Simulation summary

Formula; System; Functional; Ionization energy [eV]
WSe2; two-dimensional structure, both in-plane lattice constants changed by -0.5%; HSE03; 5.39